Computed values

Calculations on ordered Zr2Si0.5Ge0.5 (P4/nbm, tetragonal) (1 + 1 superlattice) with HSE06 hybrid DFT yield an electronic density of states near the Fermi level (within about 0.4 eV) of 0.348 states/eV per atom.
Calculations on LaScPd2In2 (P-3m1) with r2SCAN meta-GGA yield a cell volume per atom of 22.4 Å³ per atom.
With DFT-LDA, we obtain for ordered Mg0.5Cd0.5Te (P-6m2, hexagonal) (2 + 2 superlattice) a cell volume per atom of 25.8 Å³ per atom.
Calculations on ScTaIr2Sb2 (Pmn2_1, orthorhombic) with PET-MAD-S 1.6 (machine-learned potential) yield a θD from elastic constants of 282.8 K.
With DFT-LDA, we obtain for LiHg2InS4 (I-4) a conduction-band effective mass of 0.13 m0.
Calculations on Ag2PbSe3 (Cmc2_1, orthorhombic) with GGA-PBEsol yield an electronic density of states near the Fermi level (within about 0.4 eV) of 0.478 states/eV per atom.
Calculations on MoWV8 (P4/m) (1 + 1 superlattice) with MACE-MPA-0 (machine-learned potential) yield a cell volume per atom of 13.9 Å³ per atom.
With EAM (force field), we obtain for MoCo3Pt4 (I4/mmm, tetragonal) an elastic stiffness c44 of 99.65 GPa, a highest Γ-point phonon frequency of the simulation cell of 232.4 1/cm, a ν (Hill average) of 0.373, a speed of sound (longitudinal, polycrystalline) of 4.459 km s⁻¹, a shear sound speed (polycrystalline) of 2.004 km s⁻¹ and a θD from elastic constants of 282.4 K.
With BEEF-vdW, we obtain for Nb3TaTiMo2 (R3m) (1 + 1 superlattice) a theoretical energy band gap of 0.00 eV.
With MACE-MPA-0 (machine-learned potential), we obtain for Sr2CaMgCd2Sb2As2 (Cm) a formation energy from the elements of -0.77 eV atom⁻¹.
Calculations on Mg2Ag3Hg (P-3m1) with MACE-MPA-0 (machine-learned potential) yield a cell volume per atom of 18.8 Å³ per atom.
Calculations on Ir3PtCoNi (Pc) (2 + 2 superlattice) with HSE06 hybrid DFT yield a theoretical energy band gap of 0.00 eV.
With HSE06 hybrid DFT, we obtain for BaSrO2 (P-6m2) (1 + 1 superlattice) a theoretical energy band gap of 4.11 eV.
Calculations on Zr2TaAu (P4/mmm) with TPSS yield an electronic density of states near the Fermi level (within about 0.4 eV) of 1.034 states/eV per atom.
Calculations on Li2Au2SeS (Amm2) (1 + 1 superlattice) with PET-OMAD-S (machine-learned potential) yield a bulk modulus of 27 GPa.
Calculations on Ir2SnPb (P-6m2, hexagonal) with PET-OMat-S (machine-learned potential) yield an elastic stiffness c44 of 79.39 GPa, a ν (Hill average) of 0.347, a speed of sound (longitudinal, polycrystalline) of 3.685 km s⁻¹, a shear sound speed (polycrystalline) of 1.784 km s⁻¹ and a θD from elastic constants of 217.0 K.
Calculations on ordered Mg0.5Zn0.5SnSb2 (I-4, tetragonal) (1 + 1 superlattice) with HSE06 hybrid DFT yield a crystallographic density Dx of 5.097 g cm⁻³, a mean nearest-neighbour (NN) spacing of 2.731 angstrom, a unit-cell edge length a of 6.430 angstrom, a c lattice constant of 12.83 angstrom, an average distance between Zn and its 4 nearest neighbours of 2.679 angstrom and an average distance between Mg and its 4 nearest neighbours of 2.804 angstrom.
With GGA-PBEsol, we obtain for YScTi4Co2 (Pm, monoclinic) (1 + 1 superlattice) a cell volume per atom of 17.1 Å³ per atom.
With rev-vdW-DF2, we obtain for NbS2 (R-3m, rhombohedral) a cell volume per atom of 19.5 Å³ per atom.
Calculations on SrIrO3 (Cmcm) with OFR2 (remark: doubtful: it includes the strain energy of another functional's geometry) yield a formation energy from the elements of -1.75 eV atom⁻¹.
Calculations on Ba2Sr2AgAuO4F2 (C2/m, monoclinic) (4 + 4 superlattice) with GGA-PBEsol yield a static dielectric constant ε0 of 13.2.
Calculations on Rb2MnBr4 (I4/mmm, tetragonal) with DFT-LDA (remark: not the ground state) yield a magnetic moment per atom of 0.71 μB per atom.
Calculations on Zr2PdAuGa2 (P-6m2, hexagonal) (1 + 1 superlattice) with HSE06 hybrid DFT yield a formation energy from the elements of -0.74 eV atom⁻¹.
Calculations on Zr2Mn2Co2SnPb (P-4m2, tetragonal) (1 + 1 superlattice) with HSE06 hybrid DFT (remark: not the ground state) yield a largest atomic spin magnetic moment of 3.928 Bohr magnetons.